Simulation summary

Within HSE06 on r2SCAN geometries, cubic SrTiO3 (Pm-3m) with a 2.08% Cl fraction on the O sublattice (1.0×10²¹ cm⁻³) (non-SOC calculation, ordered array of neutral impurities, host at its undoped r2SCAN lattice constants) (remark: not checked against measurements; forms that distort the whole host were lower) is found to have a shift of the valence band edge on doping (aligned at the host's cores) of -0.054 eV, a spectral weight kept by the valence band edge of 96 %, a share of the valence band edge on Cl of 1.4 %, a shift of the conduction band edge on doping (aligned at the host's cores) of 0.023 eV, a spectral weight kept by the conduction band edge of 96 % and a share of the conduction band edge on Cl of 0.2 %.

Within LAK on r2SCAN geometries, heavily doped AlAs (F-43m) with 1.56% substitution of Al by Ge ([Ge] = 3.4×10²⁰ cm⁻³) (non-SOC calculation, ordered array of neutral impurities, host at its undoped r2SCAN lattice constants) (remark: not checked against measurements) is found to have a shift of the valence band edge on doping (aligned at the host's cores) of -0.007 eV, a spectral weight kept by the valence band edge of 100 %, a share of the valence band edge on Ge of 0.4 %, a spin splitting of the valence band edge (minority minus majority) of 0.007 eV, a shift of the conduction band edge on doping (aligned at the host's cores) of -0.013 eV and a spectral weight kept by the conduction band edge of 99 %.

Within LAK on r2SCAN geometries, BP (F-43m) with O on 3.12% of the P sites (1.3×10²¹ cm⁻³) (periodic array of neutral dopants, at the undoped r2SCAN lattice, site symmetry 3m, no spin-orbit coupling) (remark: not checked against measurements) is found to have a shift of the valence band edge on doping (aligned at the host's cores) of -0.117 eV, a spectral weight kept by the valence band edge of 84 %, a share of the valence band edge on O of 1.9 %, a spin splitting of the valence band edge (minority minus majority) of 0.051 eV, a shift of the conduction band edge on doping (aligned at the host's cores) of 0.059 eV and a spectral weight kept by the conduction band edge of 85 %.

Within r2SCAN on r2SCAN+rVV10 geometries, Mo-doped 2H-WSe2 (P63/mmc) with 4.17% of W sites substituted (6.7×10²⁰ cm⁻³) (layered bulk, neutral dopants in a periodic supercell, undoped r2SCAN+rVV10 lattice parameters, without SOC) (remark: not checked against measurements) is found to have a shift of the valence band edge on doping (aligned at the host's cores) of -0.004 eV, a spectral weight kept by the valence band edge of 100 %, a share of the valence band edge on Mo of 4.1 %, a shift of the conduction band edge on doping (aligned at the host's cores) of -0.010 eV, a spectral weight kept by the conduction band edge of 99 % and a share of the conduction band edge on Mo of 7.7 %.

heavily doped InAs (F-43m) with 1.56% substitution of In by Al ([Al] = 2.8×10²⁰ cm⁻³) (periodic dopant array, charge state q = 0, cell fixed to the undoped r2SCAN+rVV10 lattice, no SOC) was studied in LAK on r2SCAN geometries (remark: not checked against measurements), where its shift of the valence band edge on doping (aligned at the host's cores) equals -0.009 eV, its spectral weight kept by the valence band edge equals 99 %, its share of the valence band edge on Al equals 0.1 %, its shift of the conduction band edge on doping (aligned at the host's cores) equals 0.003 eV, its spectral weight kept by the conduction band edge equals 100 % and its share of the conduction band edge on Al equals 0.5 %.

InGaZnO4 in the R3m structure with 11.1% Ce occupancy of the In positions (dopant density 1.4×10²¹ cm⁻³) (host crystal with unmixed Ga and Zn layers at its undoped r2SCAN lattice constants, regularly spaced neutral dopants, without spin-orbit effects) was studied in r2SCAN (remark: not checked against measurements; dopant states pin the Fermi level, so the carrier count is an estimate), where its shift of the valence band edge on doping (aligned at the host's cores) equals 0.005 eV, its spectral weight kept by the valence band edge equals 98 %, its share of the valence band edge on Ce equals 0.1 %, its spin splitting of the valence band edge (minority minus majority) equals 0.001 eV, its shift of the conduction band edge on doping (aligned at the host's cores) equals 0.150 eV and its spectral weight kept by the conduction band edge equals 93 %.

Within TASK on r2SCAN+rVV10 geometries, 2H-MoSe2 (P63/mmc) with Sb on 6.25% of the Se sites (2.0×10²¹ cm⁻³) (bulk layered crystal, periodic array of neutral dopants, at the undoped r2SCAN+rVV10 lattice, no spin-orbit coupling) (remark: not checked against measurements) is found to have a shift of the valence band edge on doping (aligned at the host's cores) of 0.148 eV, a spectral weight kept by the valence band edge of 94 %, a share of the valence band edge on Sb of 6.3 %, a spin splitting of the valence band edge (minority minus majority) of 0.063 eV, a shift of the conduction band edge on doping (aligned at the host's cores) of 0.026 eV and a spectral weight kept by the conduction band edge of 94 %.

Within HSE06 on r2SCAN geometries, Zn2SnO4 (P4122) doped to 3.1×10²¹ cm⁻³ with Ta on the Zn sublattice (12.5% of sites) (periodically repeated neutral dopants, site with 6 O neighbors and point symmetry 1, r2SCAN lattice constants of the pristine host, no SOC) (remark: not checked against measurements) is found to have a shift of the valence band edge on doping (aligned at the host's cores) of -0.096 eV, a spectral weight kept by the valence band edge of 65 %, a share of the valence band edge on Ta of 0.4 % and a spin splitting of the valence band edge (minority minus majority) of 0.023 eV.

Within HSE06 on r2SCAN+rVV10 geometries, Nb-doped 2H-MoS2 (P63/mmc) with 3.12% of Mo sites substituted (5.8×10²⁰ cm⁻³) (layered bulk, neutral dopants in a periodic supercell, undoped r2SCAN+rVV10 lattice parameters, without SOC) (remark: not checked against measurements) is found to have a shift of the valence band edge on doping (aligned at the host's cores) of 0.117 eV, a spectral weight kept by the valence band edge of 97 %, a share of the valence band edge on Nb of 2.6 %, a shift of the conduction band edge on doping (aligned at the host's cores) of 0.027 eV, a spectral weight kept by the conduction band edge of 98 % and a share of the conduction band edge on Nb of 0.4 %.

α-Ga2O3 (R-3c) with a 6.25% Nb fraction on the Ga sublattice (2.6×10²¹ cm⁻³) (non-SOC calculation, ordered array of neutral impurities, host at its undoped r2SCAN lattice constants) was studied in HSE06 on r2SCAN geometries (remark: not checked against measurements), where its shift of the valence band edge on doping (aligned at the host's cores) equals -0.082 eV, its spectral weight kept by the valence band edge equals 94 %, its share of the valence band edge on Nb equals 0.2 %, its spin splitting of the valence band edge (minority minus majority) equals 0.017 eV, its shift of the conduction band edge on doping (aligned at the host's cores) equals 0.220 eV and its spectral weight kept by the conduction band edge equals 93 %.

heavily doped InP (F-43m) with 3.12% substitution of In by Zr ([Zr] = 6.1×10²⁰ cm⁻³) (periodic neutral dopants, r2SCAN+rVV10 lattice of the undoped material, dopant site symmetry -42m, SOC not included) was studied in LAK on r2SCAN geometries (remark: not checked against measurements; another form is close in energy, and other methods may prefer it), where its shift of the valence band edge on doping (aligned at the host's cores) equals -0.087 eV, its spectral weight kept by the valence band edge equals 94 %, its share of the valence band edge on Zr equals 1.7 %, its spin splitting of the valence band edge (minority minus majority) equals 0.006 eV, its shift of the conduction band edge on doping (aligned at the host's cores) equals 0.052 eV and its spectral weight kept by the conduction band edge equals 96 %.

Within TASK on r2SCAN geometries, Pb-doped ZnO (P63mc, 6.25% of Zn sites substituted, 2.6×10²¹ cm⁻³) (non-SOC calculation, ordered array of neutral impurities, host at its undoped r2SCAN lattice constants) (remark: not checked against measurements) is found to have a shift of the valence band edge on doping (aligned at the host's cores) of 0.085 eV, a spectral weight kept by the valence band edge of 77 % and a share of the valence band edge on Pb of 0.1 %.

Within TASK on r2SCAN geometries, a 3C-SiC crystal (F-43m) with 1.5×10²¹ titanium atoms per cubic centimeter incorporated on 3.12% of its carbon sites (neutral dopants in a periodic supercell, lattice constants fixed at the undoped r2SCAN values, 3m site symmetry, without SOC) (remark: not checked against measurements) is found to have a shift of the valence band edge on doping (aligned at the host's cores) of -0.254 eV, a spectral weight kept by the valence band edge of 76 % and a share of the valence band edge on Ti of 4.4 %.

cubic SrTiO3 (Pm-3m) with a 6.25% Mo fraction on the Ti sublattice (1.0×10²¹ cm⁻³) (periodic array of neutral dopants, at the undoped r2SCAN lattice, site symmetry m-3m, no spin-orbit coupling) was studied in LAK on r2SCAN geometries (remark: not checked against measurements; another form is close in energy, and other methods may prefer it; its carriers are neither clearly free nor bound), where its shift of the valence band edge on doping (aligned at the host's cores) equals -0.050 eV, its spectral weight kept by the valence band edge equals 99 %, its share of the valence band edge on Mo equals 0.0 % and its spin splitting of the valence band edge (minority minus majority) equals -0.002 eV.

bulk AlSb (F-43m) in which Be substitutes for 6.25% of the Al (N_Be = 1.1×10²¹ cm⁻³) (periodic dopant array, charge state q = 0, cell fixed to the undoped r2SCAN+rVV10 lattice, no SOC) was studied in TASK on r2SCAN geometries (remark: not checked against measurements), where its shift of the valence band edge on doping (aligned at the host's cores) equals 0.144 eV, its spectral weight kept by the valence band edge equals 99 %, its share of the valence band edge on Be equals 1.0 %, its shift of the conduction band edge on doping (aligned at the host's cores) equals 0.107 eV, its spectral weight kept by the conduction band edge equals 100 % and its share of the conduction band edge on Be equals 1.3 %.

0.781 at.% In-substituted Si (Fd-3m, impurity density 3.9×10²⁰ cm⁻³) (non-SOC calculation, ordered array of neutral impurities, host at its undoped r2SCAN lattice constants) was studied in r2SCAN (remark: not checked against measurements), where its shift of the valence band edge on doping (aligned at the host's cores) equals 0.143 eV, its spectral weight kept by the valence band edge equals 79 %, its share of the valence band edge on In equals 7.9 %, its shift of the conduction band edge on doping (aligned at the host's cores) equals 0.025 eV, its spectral weight kept by the conduction band edge equals 99 % and its share of the conduction band edge on In equals 0.7 %.

heavily doped AlSb (F-43m) with 1.56% substitution of Al by Be ([Be] = 2.7×10²⁰ cm⁻³) (periodic dopant array, charge state q = 0, cell fixed to the undoped r2SCAN+rVV10 lattice, no SOC) was studied in r2SCAN (remark: not checked against measurements), where its shift of the valence band edge on doping (aligned at the host's cores) equals 0.042 eV, its spectral weight kept by the valence band edge equals 98 %, its share of the valence band edge on Be equals 0.4 %, its shift of the conduction band edge on doping (aligned at the host's cores) equals 0.027 eV, its spectral weight kept by the conduction band edge equals 100 % and its share of the conduction band edge on Be equals 0.2 %.

cubic SrTiO3 (Pm-3m) with a 12.5% Ge fraction on the Ti sublattice (2.1×10²¹ cm⁻³) (non-SOC calculation, ordered array of neutral impurities, host at its undoped r2SCAN lattice constants) was studied in HSE06 on r2SCAN geometries (remark: not checked against measurements), where its shift of the valence band edge on doping (aligned at the host's cores) equals 0.020 eV, its spectral weight kept by the valence band edge equals 100 %, its share of the valence band edge on Ge equals 0.0 %, its shift of the conduction band edge on doping (aligned at the host's cores) equals 0.066 eV, its spectral weight kept by the conduction band edge equals 68 % and its share of the conduction band edge on Ge equals 0.0 %.

Within r2SCAN on r2SCAN+rVV10 geometries, Re-doped 2H-MoSe2 (P63/mmc) with 4.17% of Mo sites substituted (6.7×10²⁰ cm⁻³) (layered bulk, neutral dopants in a periodic supercell, undoped r2SCAN+rVV10 lattice parameters, without SOC) (remark: not checked against measurements) is found to have a shift of the valence band edge on doping (aligned at the host's cores) of -0.035 eV, a spectral weight kept by the valence band edge of 99 % and a share of the valence band edge on Re of 2.2 %.

AlSb (F-43m) with Sn on 1.56% of the Al sites (2.7×10²⁰ cm⁻³) (periodic array of neutral dopants, at the undoped r2SCAN+rVV10 lattice, no spin-orbit coupling) was studied in r2SCAN (remark: not checked against measurements), where its shift of the valence band edge on doping (aligned at the host's cores) equals -0.011 eV, its spectral weight kept by the valence band edge equals 100 % and its share of the valence band edge on Sn equals 0.4 %.

heavily Cd-doped γ-InSe (R3m), [Cd] = 5.3×10²⁰ cm⁻³ (3.12% of In sites) (bulk vdW solid, neutral dopant array, site coordinated by 3 Se plus 1 In in the lower half of the layer (z), undoped-host lattice parameters from r2SCAN+rVV10, site point group 3m, SOC off) was studied in r2SCAN on r2SCAN+rVV10 geometries (remark: not checked against measurements; another form is close in energy, and other methods may prefer it), where its shift of the valence band edge on doping (aligned at the host's cores) equals 0.072 eV, its spectral weight kept by the valence band edge equals 96 %, its share of the valence band edge on Cd equals 2.0 %, its shift of the conduction band edge on doping (aligned at the host's cores) equals 0.054 eV, its spectral weight kept by the conduction band edge equals 99 % and its share of the conduction band edge on Cd equals 0.7 %.

MgZnO2 (Pmc21) with Ge on 3.12% of the Mg sites (6.6×10²⁰ cm⁻³) (ordered alloy, periodic array of neutral dopants, at the undoped r2SCAN lattice, no spin-orbit coupling) was studied in LAK on r2SCAN geometries (remark: not checked against measurements), where its shift of the valence band edge on doping (aligned at the host's cores) equals -0.030 eV, its spectral weight kept by the valence band edge equals 84 %, its share of the valence band edge on Ge equals 0.0 %, its shift of the conduction band edge on doping (aligned at the host's cores) equals 0.207 eV, its spectral weight kept by the conduction band edge equals 83 % and its share of the conduction band edge on Ge equals 6.9 %.

Ti-doped GaN (P63mc, 2.78% of Ga sites substituted, 1.2×10²¹ cm⁻³) (q = 0 dopants in a periodic supercell, undoped-host r2SCAN lattice parameters, site symmetry Cs, scalar-relativistic) was studied in TASK on r2SCAN geometries (remark: not checked against measurements; another form is close in energy, and other methods may prefer it; dopant states pin the Fermi level, so the carrier count is an estimate), where its shift of the valence band edge on doping (aligned at the host's cores) equals -0.063 eV, its spectral weight kept by the valence band edge equals 94 %, its share of the valence band edge on Ti equals 0.6 %, its spin splitting of the valence band edge (minority minus majority) equals 0.003 eV, its shift of the conduction band edge on doping (aligned at the host's cores) equals 0.051 eV and its spectral weight kept by the conduction band edge equals 98 %.

ZnTe (F-43m) with Na on 1.56% of the Zn sites (2.8×10²⁰ cm⁻³) (periodic array of neutral dopants, at the undoped r2SCAN+rVV10 lattice, no spin-orbit coupling) was studied in r2SCAN (remark: not checked against measurements), where its shift of the valence band edge on doping (aligned at the host's cores) equals 0.048 eV, its spectral weight kept by the valence band edge equals 93 %, its share of the valence band edge on Na equals 0.1 %, its shift of the conduction band edge on doping (aligned at the host's cores) equals 0.032 eV, its spectral weight kept by the conduction band edge equals 96 % and its share of the conduction band edge on Na equals 0.0 %.